L12 Al<sub>3</sub>Sc Σ5 (310)[001] STGB containing Cl substituted for Al, 0.95 solute atoms per nm² / r2SCAN meta-GGA (remark: not checked against measurements) / segregation energy relative to the equivalent site in bulk Al<sub>3</sub>Sc (negative if bound), most stable site -2.08 eV